Simulation summary

At the PBEsol level, double perovskite strontium aluminum tantalate (Fm-3m, No. 225) (ε_biax = +0.5% in the (110) plane) shows a volume of 11.8 Å³ per atom.

At the PET-MAD-S 1.6 (machine-learned potential) level, Ag1 Cu2 Fr1 S2 (C2/c, No. 15) (ordered, space group P-1) (remark: doubtful: it relaxed to a cell whose proportions differ from the given one's by over 8%) shows a volume of 29.9 Å³ per atom.

According to HSE06, Cs2 Sc1 Se4 Y1 (P-3m1, No. 164) has an elastic constant C33 of 78.85 GPa, an elastic constant C44 of 22.34 GPa, a Poisson's ratio (Hill average) of 0.250, a longitudinal speed of sound in a polycrystal of 3.808 km/s, a transverse speed of sound in a polycrystal of 2.200 km/s and an elastic Debye temperature of 231.9 K.

According to PBEsol, Mg1 Pt1 Rh1 Sc1 (F-43m, No. 216) has a density of states within about 0.2 eV of the Fermi level of 0.469 states/eV per atom, a mean Fermi velocity of 4.094 10⁵ m/s, a shear modulus (Hill average) of 40.20 GPa, a Young's modulus (Hill average) of 110.4 GPa, an elastic constant C11 of 165.0 GPa and an elastic constant C12 of 134.8 GPa.

According to LAK, Co7Pt (Fmm2) has a magnetic moment of 1.65 μB per atom.

According to r2SCAN, ordered Sb3Te0.5Se1.5 (Pm, No. 6) (ε_biax = +3.6% in the (100) plane) has a calculated band gap of 0.00 eV.

At the HSE06 level, Pb3 Se2 Te2 Zn1 (Pmm2, No. 25) (constrained to the Hg3ZnSe2Te2 lattice) shows a calculated band gap of 0.00 eV.

At the r2SCAN level, SrVAlS4 (P4/nbm) shows a volume of 24.1 Å³ per atom.